AlIrRuFe (space group F-43m) by r²SCAN => d ln M/d ln V 0.38, K 244 GPa